First-principles data

Q: What does PBEsol+DMFT give for tetragonal CoPt$_4$Pd(110) (P4/mmm) (d$_{slab}$ = 5.8 Å)?
A: The long-time d-shell moment in the paramagnet (maximum over sites) is 1.832 Bohr magnetons and the largest instantaneous d-shell magnetic moment is 2.002 Bohr magnetons.

Q: What does HSE06 hybrid DFT give for γ-CuTi-type TiAg (remark: doubtful)?
A: The D(E) averaged from about 0.2 eV below to about 0.2 eV above E$_F$ is 0.268 states/eV per atom and the average band velocity magnitude at E$_F$ is 6.146 10⁵ m/s.